* suspended 2-cation-layer-thick TiO2 membrane cut parallel to the (101) plane of anatase (I41/amd), zero adsorbate coverage: r2SCAN on r2SCAN+rVV10 geometries (remark: not checked against measurements; these methods wrongly put other TiO2 phases below rutile) relative energy E_rel (bulk P42/mnm rutile = 0) 320.7 meV per cation, energy of the bulk counterpart above bulk rutile (P42/mnm) -42.5 meV per cation